Computed values

Mg₂RhH₅ in P4/nmm by r2SCAN → density 3.65 g/cm³, energy above competing phases -24 meV/atom, cohesive energy 2.95 eV/atom
ZrNbSi2 in Pmn21 by r2SCAN → density 6.07 g/cm³, energy above competing phases 81 meV/atom, cohesive energy 6.15 eV/atom, states at Fermi level 0.43 per eV per atom
MgZnBe₄N₄ in R3m by r2SCAN → density 3.82 g/cm³, energy above competing phases 43 meV/atom, cohesive energy 4.73 eV/atom
Ti₄FeCoPd₃Sn₄ in P4₂mc by r2SCAN → density 7.80 g/cm³, energy above competing phases 35 meV/atom, cohesive energy 4.61 eV/atom, states at Fermi level 0.27 per eV per atom
CuGa₂RhS₅ in Cmc2₁ by r2SCAN+rVV10 → density 4.58 g/cm³, energy above competing phases 15 meV/atom, cohesive energy 4.20 eV/atom
ScOsO4 in P21/c by r2SCAN → density 7.25 g/cm³, energy above competing phases -19 meV/atom, cohesive energy 6.18 eV/atom
hausmannite (Mn₃O₄) by r2SCAN+U → density 4.80 g/cm³, energy above competing phases -57 meV/atom [lab value: density 4.72 g/cm³ (α)]
Co₂Pt₈Be₇Ga₃ in Pmmm by r2SCAN → density 13.61 g/cm³, energy above competing phases 49 meV/atom, cohesive energy 5.13 eV/atom, states at Fermi level 0.22 per eV per atom
Ti₅B₆ in Cmmm by r2SCAN → density 4.59 g/cm³, energy above competing phases 3 meV/atom, cohesive energy 6.46 eV/atom, states at Fermi level 0.36 per eV per atom
Sr₄CoFeN₄ in P2₁/m by r2SCAN → density 4.69 g/cm³, energy above competing phases 37 meV/atom, cohesive energy 4.28 eV/atom
TiOF₂ in P2₁/c by r2SCAN+rVV10 → density 3.97 g/cm³, cohesive energy 5.84 eV/atom [lab value: TiOF2 (cubic, Pm-3m): density 3.09 g/cm³ (X-ray diffraction)]
La₂ZnNiS₆ in Pmc2₁ by r2SCAN+rVV10 → density 5.08 g/cm³, energy above competing phases 145 meV/atom, cohesive energy 4.82 eV/atom, states at Fermi level 0.08 per eV per atom